Simulation summary

shorted capacitor of monoclinic (P21/c) Hf0.5Zr0.5O2 (001) between Ni(001) electrodes, 8 cation planes thick, ordered alloy, clamped to the polar phase's lattice, twofold axis a along the polar phase's long axis, fcc Ni strained to fit the film, abrupt single-domain model by r2SCAN+rVV10 (remark: not checked against measurements) -> relative energy E_rel (reference: same electrode/film/electrode stack with a polar film) -43 meV per formula unit, interface and electrostatic-field part of the energy difference from the polar capacitor -0.08 J/m^2